{"compound": "CuGeAsS", "space_group": "Pmn21", "method": "r²SCAN", "energy of formation [eV per atom]": -0.26}
{"compound": "CsSnTeSe₂", "space_group": "#2", "method": "r2SCAN+rVV10", "net moment [μB per atom]": 0.00}
{"compound": "Li₂HgSiSe₄", "space_group": "#121", "method": "r2SCAN+rVV10", "remark": "with most of the surface rearranged", "elongation of the equilibrium shape": 1, "flatness of the equilibrium shape": 1.066, "share of the equilibrium shape on its main form of face [%]": 52, "mean surface energy of the equilibrium shape [J/m²]": 0.48, "formation energy of a 5 nm particle [eV per atom]": -0.735, "sphericity of the equilibrium shape": 0.95}
{"compound": "CaSiF₆ (calcium fluorosilicate)", "space_group": "#148", "system": "(011̄2) slab", "method": "r2SCAN+rVV10", "surface energy [J/m²]": 0.50}